Calculated properties

DFT-LDA predicts that trigonal Pb2Pd9Ge [P-3m1] (using the Pd9SnPb2 cell parameters) has an average DOS within approximately ±0.4 eV of the Fermi level of 0.475 states/eV per atom.
HSE06 hybrid DFT gives μ-Ni7Ta6 an average DOS within approximately ±0.4 eV of the Fermi level of 0.719 states/eV per atom.
DFT (PBEsol) predicts that orthorhombic Y8C2BiAs3 [Amm2] has an average DOS within approximately ±0.4 eV of the Fermi level of 0.676 states/eV per atom.
HLE17 predicts that tetragonal NiPt6Fe [P4/mmm] ((001) plane strained biaxially by +4.5%) has an average DOS within approximately ±0.4 eV of the Fermi level of 1.173 states/eV per atom, a spin polarisation in the vicinity of the Fermi level of -24.23 % and a maximum spin magnetic moment on a single atom of 3.399 μB.
HISS gives tetragonal Pt9Pd3Sc2Mg2 [I4/mmm] an average DOS within approximately ±0.4 eV of the Fermi level of 0.614 states/eV per atom.
r2SCAN meta-GGA gives trigonal Al3B3Sb4As2 [P3m1] an average DOS within approximately ±0.4 eV of the Fermi level of 0.067 states/eV per atom.
HSE06 hybrid DFT predicts that trigonal Al4In2N3As3 [P3m1] (under +1.5% shear between [0001] and [1-100]) has an average DOS within approximately ±0.4 eV of the Fermi level of 0.044 states/eV per atom.
r²SCAN+rVV10 gives monoclinic SnTa2HfSe8 [P2/m] an average DOS within approximately ±0.4 eV of the Fermi level of 0.214 states/eV per atom.
DFT (PBEsol) predicts that V3SbRh12 [Im-3m] has an average DOS within approximately ±0.4 eV of the Fermi level of 0.783 states/eV per atom.
DFT (PBEsol) predicts that hexagonal Cd15Pt [P-6m2] has an average DOS within approximately ±0.4 eV of the Fermi level of 0.244 states/eV per atom.
DFT (PBEsol) predicts that Y3Sc3AsTe5 [Cm] has an average DOS within approximately ±0.4 eV of the Fermi level of 0.518 states/eV per atom.
DFT (PBEsol) predicts that rhombohedral SnIr [R-3m] has an average DOS within approximately ±0.4 eV of the Fermi level of 0.602 states/eV per atom and an energy relative to the Cmcm phase of 297.6 meV/atom.
DFT (PBEsol) predicts that tetragonal Al2Pt4MnV [P4mm] has an average DOS within approximately ±0.4 eV of the Fermi level of 0.685 states/eV per atom and a maximum spin magnetic moment on a single atom of 3.603 μB.
r2SCAN meta-GGA predicts that cubic In4Ag3CdLa4Mg4 [P-43m] has an average DOS within approximately ±0.4 eV of the Fermi level of 0.379 states/eV per atom, a Voigt–Reuss–Hill shear modulus of 16.69 GPa, a VRH Young's modulus of 45.51 GPa, a stiffness matrix element C11 of 69.48 GPa, a stiffness matrix element C12 of 48.70 GPa and a stiffness matrix element C44 of 22.93 GPa.
r2SCAN meta-GGA predicts that tetragonal Fe3YBa2O8 [P4/mmm] (-2.25% biaxial strain in (100), no Poisson relaxation) has an average DOS within approximately ±0.4 eV of the Fermi level of 0.206 states/eV per atom, a spin polarisation in the vicinity of the Fermi level of -41.29 %, a maximum spin magnetic moment on a single atom of 3.999 μB, an E(ε) − E(0) of 12.82 meV/atom and an average in-plane normal stress (+ tensile, − compressive) of -6.987 GPa. Experiment gives unstrained Fe3YBa2O8 (P4/mmm) an ordered moment of 3.8 μB (for Fe, 10 K, neutron diffraction).
DFT (PBEsol) predicts that tetragonal NiPt2Zr [I4/mmm] has an average DOS within approximately ±0.4 eV of the Fermi level of 0.694 states/eV per atom.
DFT-LDA predicts that SrFeCr2O8 [P-3m1] (-1% uniaxial strain along [11-20]) has an average DOS within approximately ±0.4 eV of the Fermi level of 0.265 states/eV per atom, a spin polarisation in the vicinity of the Fermi level of -98.38 % and a maximum spin magnetic moment on a single atom of 3.490 μB.
PBEsol+SOC gives tetragonal NiPtFe6 [P4/mmm] (ordering with P4/mmm symmetry, 33% of pairs unlike) an average DOS within approximately ±0.4 eV of the Fermi level of 1.045 states/eV per atom, a maximum spin magnetic moment on a single atom of 2.659 μB and a maximum absolute local orbital moment of 0.095 μB.
MS0 predicts that hexagonal TiZr3Sb2As2 [P-6m2] (ordering with P3m1 symmetry, 15% of pairs unlike) (remark: doubtful: a label or description may not fit the structure that was computed) has an average DOS within approximately ±0.4 eV of the Fermi level of 0.358 states/eV per atom.
DFT-LDA gives rhombohedral Sc8AsP3Te4 [R-3m] (using the Sc8AsP3Se4 cell parameters) an average DOS within approximately ±0.4 eV of the Fermi level of 0.396 states/eV per atom.
HSE06 hybrid DFT gives orthorhombic Ag3GeS4 [Pmn21] an average DOS within approximately ±0.4 eV of the Fermi level of 0.469 states/eV per atom.
HISS gives orthorhombic Cu2CaO3 [Pmmn] (uniaxially strained by -1.5% along [100]) an average DOS within approximately ±0.4 eV of the Fermi level of 0.190 states/eV per atom, an E(ε) − E(0) of 1.580 meV/atom and a stress along the uniaxial loading direction (positive for tension) of -2.572 GPa.
r2SCAN meta-GGA gives Hf4Mn2Fe3Co3 [P-1] an average DOS within approximately ±0.4 eV of the Fermi level of 0.676 states/eV per atom, a spin polarisation in the vicinity of the Fermi level of -19.41 % and a maximum spin magnetic moment on a single atom of 2.598 μB.
TM gives rhombohedral SnCrCs4Br12 [R-3m] an average DOS within approximately ±0.4 eV of the Fermi level of 0.861 states/eV per atom, a spin polarisation in the vicinity of the Fermi level of 26.54 % and a maximum spin magnetic moment on a single atom of 2.475 μB.
r²SCAN+D3(BJ) predicts that triclinic AuPd3Lu [P1] has an average DOS within approximately ±0.4 eV of the Fermi level of 0.481 states/eV per atom.
rev-vdW-DF2 gives trigonal Sn2As2Te5 [P-3m1] (ordering with P-3m1 symmetry, 14% of pairs unlike) an average DOS within approximately ±0.4 eV of the Fermi level of 0.277 states/eV per atom and an energy per atom referenced to the P-3m1-ordered phase with 29% unlike pairs of 8.770 meV/atom.
DFT (PBEsol) gives orthorhombic Cd2GeSe4 [Aem2] (remark: doubtful: it relaxed to a cell whose proportions differ from the given one's by over 8%) an average DOS within approximately ±0.4 eV of the Fermi level of 0.097 states/eV per atom and an energy relative to the ordered I-42m structure of 49.13 meV/atom.
r2SCAN meta-GGA predicts that orthorhombic Ni12Pt2MoCr [Cmmm] (under +1.5% shear between [001] and [010]) (remark: doubtful: the run may have ended in a false, metastable or unconverged electronic or spin state) has an average DOS within approximately ±0.4 eV of the Fermi level of 1.271 states/eV per atom, a spin polarisation in the vicinity of the Fermi level of -21.12 % and a maximum spin magnetic moment on a single atom of 2.706 μB.
DFT (PBEsol) predicts that monoclinic Cu21AuIr2 [P2/m] has an average DOS within approximately ±0.4 eV of the Fermi level of 0.461 states/eV per atom.
mBEEF gives LiScPdGe [P-43m] an average DOS within approximately ±0.4 eV of the Fermi level of 0.426 states/eV per atom.
DFT (PBEsol) gives rhombohedral BiTh [R-3m] an average DOS within approximately ±0.4 eV of the Fermi level of 1.129 states/eV per atom.
r2SCAN meta-GGA predicts that monoclinic Ti5VC6 [C2/m] ((100) plane strained biaxially by +1.5%) has an average DOS within approximately ±0.4 eV of the Fermi level of 0.246 states/eV per atom, an E(ε) − E(0) of 8.034 meV/atom and an average in-plane normal stress (+ tensile, − compressive) of 8.658 GPa.